{"compound": "orthorhombic ordered Rb0.5K0.25Li0.25Br", "space_group": "Imma", "method": "r2SCAN+rVV10 shifted to the HSE06 gap", "index of refraction for a-polarized light (589 nm)": 1.68, "b-axis refractive index at 589 nm": 1.67, "refractive index n in the crystallographic c direction at λ = 589 nm": 1.68}
{"compound": "orthorhombic Na3B6O10Br", "space_group": "Pnma", "method": "r2SCAN shifted to the HSE06 gap", "index of refraction for a-polarized light (589 nm)": 1.59, "b-axis refractive index at 589 nm": 1.61, "refractive index n in the crystallographic c direction at λ = 589 nm": 1.57}
{"compound": "monoclinic CsHgHF6", "space_group": "Cm", "method": "r2SCAN shifted to the HSE06 gap", "b-axis refractive index at 589 nm": 1.49, "refractive index n in the crystallographic c direction at λ = 589 nm": 1.92, "n(589 nm) for E ⊥ bc": 2.06}
{"compound": "rhombohedral CaMgAsCl", "space_group": "R-3m", "method": "r2SCAN+rVV10 shifted to the HSE06 gap", "refractive index perpendicular to the c axis at 589 nm": 2.52, "refractive index n in the crystallographic c direction at λ = 589 nm": 2.46}
{"compound": "tetragonal MgCuP", "space_group": "P4/nmm", "method": "r2SCAN shifted to the HSE06 gap", "refractive index perpendicular to the c axis at 589 nm": 4.35, "refractive index n in the crystallographic c direction at λ = 589 nm": 4.48}
{"compound": "monoclinic Sr2HfS4", "space_group": "P2_1/m", "method": "r2SCAN+rVV10 shifted to the HSE06 gap", "b-axis refractive index at 589 nm": 2.28, "refractive index (589 nm, 6° from c)": 2.29, "principal refractive index at 589 nm (axis close to the bc-plane normal)": 2.34}
{"compound": "C3H7MgNO7", "space_group": "P212121", "method": "r2SCAN+rVV10 shifted to the HSE06 gap", "index of refraction for a-polarized light (589 nm)": 1.55, "b-axis refractive index at 589 nm": 1.55, "refractive index n in the crystallographic c direction at λ = 589 nm": 1.49}
{"compound": "Cr2S3", "space_group": "R-3m", "method": "r2SCAN+rVV10 shifted to the HSE06 gap", "refractive index perpendicular to the c axis at 589 nm": 3.61, "refractive index n in the crystallographic c direction at λ = 589 nm": 3.26}